DFT results

LAK on r²SCAN geometries run on amorphous Ga-Zn oxide (Ga:Zn = 1:2), O atom (bonded to 1 Ga and 2 Zn; 2.62 Å from the defect) at an O vacancy holding two H (charge 0; as two H on metals; the missing O was bonded to 1 Ga and 3 Zn; nearest metals Ga at 1.7 Å, Zn at 2.2 Å, Zn at 2.4 Å, Zn at 2.5 Å and Zn at 3.3 Å) (remark: such values missed their lab check; a learned potential made the glass; includes a lasting rearrangement of the glass) finished: ¹⁷O quadrupolar coupling constant C_Q = 4.78 MHz
LAK on r²SCAN geometries run on amorphous gallium-zinc oxide (2:1 Ga:Zn), O atom (bonded to 3 Ga; 2.75 Å from the defect) at an O vacancy holding one H (charge -1; as H on metal; the missing O was bonded to 3 Ga; nearest metals Ga at 1.7 Å, Ga at 1.8 Å, Ga at 2.2 Å, Zn at 2.9 Å and Ga at 3.1 Å) (remark: such values missed their lab check; a learned potential made the glass; metals trap two of the electrons) finished: ¹⁷O quadrupolar coupling constant C_Q = 5.53 MHz
HSE06 on r²SCAN geometries run on amorphous oxide with a metal composition of In:Ga:Zn = 1:2:1, O atom (bonded to 1 In and 2 Ga; 2.64 Å from the defect) at an O vacancy holding two H (charge 0; as two H on metals; the missing O was bonded to 2 In, 1 Ga and 1 Zn; nearest metals Zn at 2.1 Å, In at 2.2 Å, Ga at 2.3 Å, In at 2.4 Å and In at 3.3 Å) (remark: such values missed their lab check; a learned potential made the glass) finished: ¹⁷O quadrupolar coupling constant C_Q = 5.89 MHz
LAK on r²SCAN geometries run on InGaZnO4 (amorphous, low density, 5.53 g/cm³), O atom (bonded to 1 In and 2 Ga; 2.84 Å from the defect) at an O vacancy with one H 2.6 Å away (charge -1; as H on metal; the missing O was bonded to 2 In and 1 Zn; the metals nearest to the vacant site are In at 1.5 Å, In at 1.9 Å, Zn at 3.3 Å, Zn at 3.4 Å and Zn at 3.5 Å) (remark: such values missed their lab check; a learned potential made the glass; the structure isn't a minimum in HSE06; metals trap two of the electrons, and in HSE06 such forms are almost never as stable as charge +1) finished: ¹⁷O quadrupolar coupling constant C_Q = 5.02 MHz
HSE06 on r²SCAN geometries run on amorphous In-Ga-Zn oxide (In:Ga:Zn = 3:1:1), O atom (bonded to 3 In and 1 Zn; 2.57 Å from the defect) at an O vacancy holding two H (charge 0; as two H on metals; the missing O was bonded to 4 In; nearest metals In at 2.1 Å, In at 2.2 Å, In at 2.4 Å, In at 2.6 Å and In at 3.8 Å) (remark: such values missed their lab check; a learned potential made the glass; the structure isn't a minimum in HSE06) finished: ¹⁷O quadrupolar coupling constant C_Q = 2.13 MHz
LAK on r²SCAN geometries run on amorphous Ga-Zn oxide (Ga:Zn = 1:1), O atom (bonded to 2 Ga and 1 Zn; 3.17 Å from the defect) at interstitial H (charge -1; as H on metal; nearest metals Zn at 1.6 Å, Ga at 2.1 Å, Ga at 2.4 Å, Zn at 3.0 Å and Zn at 3.1 Å) (remark: such values missed their lab check; a learned potential made the glass; usually not the lowest form at this charge) finished: ¹⁷O quadrupolar coupling constant C_Q = 5.20 MHz
HSE06 on r²SCAN geometries run on amorphous In-Ga oxide (In:Ga = 3:1), O atom (bonded to 1 In and 2 Ga at 1.85 to 2.19 Å), defect-free, quenched sample 6 (remark: such values missed their lab check; a learned potential made the glass) finished: ¹⁷O quadrupolar coupling constant C_Q = 6.60 MHz
HSE06 on r²SCAN geometries run on amorphous In2O3, O atom (bonded to 4 In; 2.78 Å from the defect) at an O vacancy (charge 0; the missing O was bonded to 3 In; nearest metals In at 1.8 Å, In at 2.0 Å, In at 2.6 Å, In at 3.5 Å and In at 3.8 Å) (remark: such values missed their lab check; a learned potential made the glass; the structure isn't a minimum in HSE06) finished: ¹⁷O quadrupolar coupling constant C_Q = 2.31 MHz
LAK on r²SCAN geometries run on amorphous-phase Ga2O3, O atom (bonded to 3 Ga; 3.31 Å from the defect) at interstitial H (charge -1; as a hydroxyl; nearest metals Ga at 2.3 Å, Ga at 2.3 Å, Ga at 2.4 Å, Ga at 2.5 Å and Ga at 2.9 Å) (remark: such values missed their lab check; a learned potential made the glass; metals trap two of the electrons; includes a lasting rearrangement of the glass) finished: ¹⁷O quadrupolar coupling constant C_Q = 4.13 MHz
r2SCAN run on amorphous indium-zinc oxide (5:1 In:Zn), O atom (bonded to 2 In and 2 Zn; 3.35 Å from the defect) at an O vacancy (charge +2; the missing O was bonded to 2 In and 2 Zn; nearest metals Zn at 2.3 Å, In at 2.4 Å, In at 2.4 Å, Zn at 2.7 Å and In at 3.8 Å) (remark: such values missed their lab check; a learned potential made the glass) finished: ¹⁷O quadrupolar coupling constant C_Q = -2.18 MHz, ηQ = 0.33
LAK on r²SCAN geometries run on amorphous oxide with a metal composition of In:Ga:Zn = 3:2:1, O atom (bonded to 3 In; 3.24 Å from the defect) at interstitial H (charge -1; as a hydroxyl; nearest metals Ga at 2.6 Å, Ga at 2.6 Å, In at 2.6 Å, Ga at 2.6 Å and In at 2.7 Å) (remark: such values missed their lab check; a learned potential made the glass; it may ionize in a larger cell; metals trap two of the electrons, and in HSE06 such forms are almost never as stable as charge +1) finished: ¹⁷O quadrupolar coupling constant C_Q = 3.91 MHz
r2SCAN run on amorphous In-Zn oxide (In:Zn = 1:2), O atom (bonded to 1 In and 3 Zn; 2.98 Å from the defect) at an O vacancy holding two H (charge 0; as two H on metals; the missing O was bonded to 2 In and 2 Zn; nearest metals Zn at 1.9 Å, In at 2.4 Å, Zn at 2.6 Å, In at 2.8 Å and Zn at 3.0 Å) (remark: such values missed their lab check; a learned potential made the glass) finished: ¹⁷O quadrupolar coupling constant C_Q = -3.46 MHz, ηQ = 0.39
HSE06 on r²SCAN geometries run on amorphous indium-gallium oxide (1:5 In:Ga), O atom (bonded to 1 In and 3 Ga; 2.94 Å from the defect) at an O vacancy holding two H (charge +2; as one H on metal and a hydroxyl; the missing O was bonded to 3 Ga; nearest metals Ga at 1.9 Å, Ga at 2.2 Å, Ga at 2.3 Å, In at 3.5 Å and Ga at 3.7 Å) (remark: such values missed their lab check; a learned potential made the glass) finished: ¹⁷O quadrupolar coupling constant C_Q = 2.80 MHz
HSE06 on r²SCAN geometries run on amorphous indium-gallium oxide (2:1 In:Ga), O atom (bonded to 2 In and 1 Ga; 3.24 Å from the defect) at an O vacancy (charge +2; the missing O was bonded to 2 In and 1 Ga; nearest metals In at 2.0 Å, In at 2.1 Å, Ga at 2.4 Å, In at 2.9 Å and Ga at 3.4 Å) (remark: such values missed their lab check; a learned potential made the glass; includes a lasting rearrangement of the glass) finished: ¹⁷O quadrupolar coupling constant C_Q = 5.43 MHz
LAK on r²SCAN geometries run on amorphous oxide with a metal composition of In:Ga:Zn = 2:1:3, O atom (bonded to 1 In and 2 Zn; to 1 In and 3 Zn without the defect; 3.24 Å from the defect) at an O vacancy (charge 0; the missing O was bonded to 3 In and 1 Zn; nearest metals In at 2.2 Å, In at 2.3 Å, Zn at 2.4 Å, Zn at 3.2 Å and Zn at 3.2 Å) (remark: such values missed their lab check; a learned potential made the glass; it may ionize in a larger cell; includes a lasting rearrangement of the glass) finished: ¹⁷O quadrupolar coupling constant C_Q = -1.84 MHz
HSE06 on r²SCAN geometries run on amorphous oxide with a metal composition of In:Ga:Zn = 5:1:6, O atom (bonded to 1 In and 3 Zn; 2.95 Å from the defect) at an O vacancy holding one H (charge -1; as H on metal; the missing O was bonded to 1 In, 1 Ga and 2 Zn; nearest metals Ga at 1.5 Å, Zn at 1.9 Å, In at 2.0 Å, Zn at 2.7 Å and Zn at 2.8 Å) (remark: such values missed their lab check; a learned potential made the glass; it may ionize in a larger cell; metals trap two of the electrons, and in HSE06 such forms are almost never as stable as charge +1) finished: ¹⁷O quadrupolar coupling constant C_Q = -0.76 MHz
HSE06 on r²SCAN geometries run on amorphous oxide with a metal composition of In:Ga:Zn = 1:3:2, O atom (bonded to 2 Ga and 1 Zn; 3.27 Å from the defect) at an O vacancy holding one H (charge +1; as H on metal; the missing O was bonded to 2 Ga and 1 Zn; nearest metals Ga at 1.8 Å, Zn at 2.0 Å, Ga at 2.8 Å, Zn at 3.3 Å and Ga at 3.5 Å) (remark: such values missed their lab check; a learned potential made the glass; includes a lasting rearrangement of the glass) finished: ¹⁷O quadrupolar coupling constant C_Q = 6.03 MHz
LAK on r²SCAN geometries run on amorphous oxide with a metal composition of In:Ga:Zn = 1:4:1, O atom (bonded to 1 In and 3 Ga; 2.48 Å from the defect) at an O vacancy holding one H (charge -1; as H on metal; the missing O was bonded to 1 In, 1 Ga and 2 Zn; nearest metals Zn at 1.9 Å, Zn at 2.0 Å, Ga at 2.2 Å, In at 2.2 Å and Ga at 3.4 Å) (remark: such values missed their lab check; a learned potential made the glass; metals trap two of the electrons, and in HSE06 such forms are almost never as stable as charge +1; includes a lasting rearrangement of the glass) finished: ¹⁷O quadrupolar coupling constant C_Q = 4.02 MHz
LAK on r²SCAN geometries run on amorphous gallium-zinc oxide (5:1 Ga:Zn), O atom (bonded to 2 Ga and 1 Zn; 3.24 Å from the defect) at interstitial H (charge -1; as a hydroxyl; nearest metals Ga at 2.4 Å, Zn at 2.5 Å, Zn at 2.5 Å, Ga at 2.6 Å and Ga at 2.7 Å) (remark: such values missed their lab check; a learned potential made the glass; metals trap two of the electrons; includes a lasting rearrangement of the glass) finished: ¹⁷O quadrupolar coupling constant C_Q = 3.50 MHz
HSE06 on r²SCAN geometries run on amorphous indium-zinc oxide (2:1 In:Zn), O atom (bonded to 2 In and 2 Zn; 3.10 Å from the defect) at an O vacancy holding one H (charge -1; as H on metal; the missing O was bonded to 3 In; nearest metals In at 1.8 Å, In at 2.0 Å, In at 3.0 Å, In at 3.5 Å and Zn at 3.5 Å) (remark: such values missed their lab check; a learned potential made the glass; it may ionize in a larger cell; metals trap two of the electrons, and in HSE06 such forms are almost never as stable as charge +1; includes a lasting rearrangement of the glass) finished: ¹⁷O quadrupolar coupling constant C_Q = -2.45 MHz
r2SCAN run on amorphous indium-gallium oxide (1:1 In:Ga), O atom (bonded to 1 In and 2 Ga at 1.88 to 2.26 Å) (the higher in coupling of 2 such), pristine, quenched model 5 (remark: such values missed their lab check; a learned potential made the glass) finished: ¹⁷O quadrupolar coupling constant C_Q = 5.14 MHz, ηQ = 0.37
HSE06 on r²SCAN geometries run on amorphous oxide with a metal composition of In:Ga:Zn = 1:3:6, O atom (bonded to 2 Ga and 2 Zn; 3.79 Å from the defect) at an O vacancy holding one H (charge -1; as H on metal; the missing O was bonded to 1 In, 1 Ga and 2 Zn; nearest metals Zn at 1.6 Å, Zn at 1.8 Å, Ga at 2.2 Å, In at 2.3 Å and Zn at 2.6 Å) (remark: such values missed their lab check; a learned potential made the glass; it may ionize in a larger cell; metals trap two of the electrons, and in HSE06 such forms are almost never as stable as charge +1) finished: ¹⁷O quadrupolar coupling constant C_Q = 4.43 MHz
r2SCAN run on amorphous indium-gallium oxide (1:2 In:Ga), O atom (bonded to 2 In and 1 Ga at 1.82 to 2.19 Å), pristine, quenched model 6 (remark: such values missed their lab check; a learned potential made the glass) finished: ¹⁷O quadrupolar coupling constant C_Q = 5.49 MHz, ηQ = 0.45
LAK on r²SCAN geometries run on amorphous indium-zinc oxide (1:5 In:Zn), O atom (bonded to 3 Zn; 2.60 Å from the defect) at interstitial H (charge -1; as H on metal; nearest metals Zn at 1.7 Å, Zn at 1.7 Å, Zn at 2.9 Å, Zn at 3.1 Å and Zn at 3.2 Å) (remark: such values missed their lab check; a learned potential made the glass; usually not the lowest form at this charge) finished: ¹⁷O quadrupolar coupling constant C_Q = 4.22 MHz